The point defect Ca(Si) in 4H-SiC in No. 186 (4H polytype, charge -1, spin 1/2, on the quasi-cubic site of Si, about Cs symmetry, nucleus: C with 4 Si at 1.87 to 1.89 Å, 2.91 Å from the atom with the most spin, mean of 2 alike) was studied in DFT-HSE06, where its smallest-magnitude principal component of the carbon-13 HFC tensor equals 1.68 MHz, its intermediate-magnitude principal value of the ¹³C hyperfine tensor equals 1.94 MHz, its ¹³C hyperfine principal value Azz (largest in magnitude) equals 6.91 MHz and its core spin-polarisation contribution to the ¹³C Fermi contact term equals -1.31 MHz.
Within DFT-HSE06, the point defect Co(C) in cubic diamond (C) (charge -2, spin 3/2, about Td symmetry, nucleus: C with 3 C at 1.49 Å and 1 Co at 1.78 Å, 1.78 Å from the atom with the most spin, mean of 4 alike) is found to have a smallest-magnitude principal component of the carbon-13 HFC tensor of 5.97 MHz, an intermediate-magnitude principal value of the ¹³C hyperfine tensor of -10.7 MHz, a ¹³C hyperfine principal value Azz (largest in magnitude) of -10.7 MHz and a core spin-polarisation contribution to the ¹³C Fermi contact term of -5.06 MHz.